Simulation summary

When the etch step *OH + *OH → *O + H2O(g) (H2O forming from OH and a neighbouring OH; once the site has reacted with 2 HF) on anatase TiO₂(001) without adsorbates (1.28 nm² surface cell) is calculated with r²SCAN+rVV10 (remark: the reference surface relaxed to a lower form; the saddle covers only a later part of the step; the surface is metastable, as it has a lower form), the O-H distance at the transition state (a bond that the reaction forms) is 1.28 Å, the O-H distance at the transition state (a bond that the reaction breaks) is 1.14 Å, the O-Ti distance at the transition state (a bond that the reaction breaks, shorter of two) is 1.97 Å, the O-Ti distance at the transition state (a bond that the reaction breaks, longer of two) is 5.91 Å and the lower bound on the transition state's imaginary frequency is 892 cm-1.
We ran r²SCAN+rVV10 on the reaction OH* → O* + H* (ligand's decomposition on a metal; following H2O → OH* + H) on bare Cu(111) (0.88 nm² cell) and found that its O-H distance at the transition state (a bond that the reaction breaks) is 1.50 Å and its lower bound on the transition state's imaginary frequency is 1122 cm-1.